Calculated properties

Compound; Symmetry; Functional; Result
MnPd3Pt3; R-3; r²SCAN; "C11 305 GPa; C12 160 GPa; C13 147 GPa; C33 324 GPa; C44 60.7 GPa; C14 -14.2 GPa"
Co2OF3; Imma; r2SCAN+U shifted to the HSE06 gap; "n(0) 1.99; electronic dielectric constant 3.94; refractive index at 589 nm 2.25; long-wavelength birefringence 0.740; double refraction for 589 nm light 1.242; E_onset (direct absorption, α = 1/μm) 2.49 eV"
Ca3AgSi3; C2/m; r²SCAN; "Ag-site Vzz 8.61 ×10²¹ V/m²; quadrupole asymmetry parameter for silver 0.25"
Ag3Te2; P-421m; r2SCAN+rVV10; "unscreened Drude ħω_p 2.70 eV; lowest plasmon energy 11.26 eV; percentage of solar radiation absorbed by an opaque slab 65 %; VLT (10 nm film) 68 %; hyperbolic bandwidth 0.00 eV; avg. Im ε_inter for λ from 800 to 2500 nm 13"